Simulation summary

| formula | symmetry | method | atomic volume [Å3/atom] |
|---|---|---|---|
| SnZrN₂ | No. 46 | PET-OMAD-S (machine-learned potential) | 17.0 |
| ZrMo7Si8 | Pmmm | DFT-PBEsol | 14.5 |